crystal & space group & case & measured & method & remark & heat of formation [eV atom⁻¹] \\
\hline
Pt2SSe3 & P3m1 & - & - & PBE+D3(BJ) & - & -0.38 \\
Sn2PtS3Se3 & Cm & free-standing 2D crystal, 1L nanosheet & - & optB88-vdW & doubtful: it includes the strain energy of another functional's geometry & -0.36 \\
NiH (nickel hydride) & Fm-3m & - & formation enthalpy -4.4 kJ/mol & r2SCAN & - & -0.02 \\
Sc3Ga5BAl3N12 & P31m & - & - & r²SCAN+D3(BJ)-ATM & - & -1.14 \\
PtNiAl2 & I4/mmm & - & - & PBEsol & - & -0.81 \\
ScAlN2 & Pmn21 & - & - & LDA & doubtful: it relaxed to a cell whose proportions differ from the given one's by over 8% & -1.89 \\
Sb2S3 (antimony sulfide) & C2/m & free-standing 2D crystal, 1L nanosheet & - & LDA & doubtful: it includes the strain energy of another functional's geometry & -0.30 \\
Sn3Ge3N8 & P-6 & - & - & r2SCAN & - & 0.07 \\